{"compound": "YSiB2O5N", "space_group": "P-1", "method": "r²SCAN", "shear modulus μ [GPa]": 148, "Young modulus [GPa]": 363}